With transition-state theory on optB88-vdW//r2SCAN+rVV10 (no better than guessing on published processes), we obtain for the initial uptake of MoCl5 after the inhibitor 3-hexyne (100 Pa; a full layer wherever it stays) on bare Mo(110) versus hydroxylated monoclinic ZrO2(-111), with 4.5 bridging OH per nm² (precursor at 10 Pa) (remark: r2SCAN+rVV10 missed its lab check on sticking probabilities; first steps on ideal surfaces, not a film's selectivity; this approach missed its lab check on selectivity; uptake on Mo(110) is rough; uptake on ZrO2 is rough) a log10 of the uptake rate on Mo(110) over that on ZrO2 (250 °C) of -0.8.